First-principles data

r²SCAN gives YbCuBi (P63mc, No. 186) a mass density of 10.67 g/cm^3, a formation energy with respect to competing phases of 58 meV per atom, a cohesive energy of the solid of 3.29 eV per atom and an electronic density of states at the Fermi level N(E_F) of 0.18 per eV per atom.